First-principles data

formula, space group, case, theory, density of states within about 0.4 eV of the Fermi level [states/eV per atom]
TaW2Mo, P4/mmm, "Sc_Ta center, 1 in every 8 substituted", hybrid DFT (HSE06), 0.371